1. 3R-InCuO2: DFT (r2SCAN) calculated density 6.348 g/cm3, average nearest-neighbor distance 1.924 Å, a-axis lattice constant 3.311 Å, c-axis lattice parameter 17.38 Å, mean separation ⟨d⟩ between indium and its 6 closest neighbors 2.187 Å; vs measured: a = 3.292, c = 17.388 Å (delafossite)
2. stannite-type Ag2ZnGeSe4: DFT (r2SCAN) calculated density 5.597 g/cm3, average nearest-neighbor distance 2.465 Å, a-axis lattice constant 5.628 Å, c-axis lattice parameter 12.55 Å, mean separation ⟨d⟩ between selenium and its 4 closest neighbors 2.537 Å
3. rhombohedral InGa3AlN5 in R3m, #160: hybrid DFT (HSE06) calculated density 5.847 g/cm3, average nearest-neighbor distance 1.942 Å, a-axis lattice constant 3.226 Å, c-axis lattice parameter 39.80 Å, average nearest-neighbor distance at the 4-coordinate N site 1.982 Å
4. CsO4I in F-43m: hybrid DFT (HSE06) calculated density 3.376 g/cm3, average nearest-neighbor distance 2.066 Å, a-axis lattice constant 8.605 Å, average nearest-neighbor distance at the 4-coordinate I site 1.762 Å; vs measured: CsO4I (Pnma): density 4.26 g/cm³